First-principles data

PBEsol ΔSCF on r²SCAN geometries predicts that an O–Te defect pair (O_i–Te_Si) in diamond cubic silicon (charge +2, atom: Te with 4 Si at 2.57 to 2.63 Å and 1 O at 3.04 Å, part of the defect) (remark: such values missed their lab check, which had only other elements; one k-point can split like atoms by about 0.3 eV) has a core-level Te 3d binding-energy shift (relative to Te on Si's site at charge +2) of -0.15 eV.